Q: What does r²SCAN+U give for ZnMn2SnO6 (R3) (at 300 K)?
A: The phonon frequency below which 50% of the heat is carried is 61 cm^-1 and the phonon frequency below which 90% of the heat is carried is 141 cm^-1.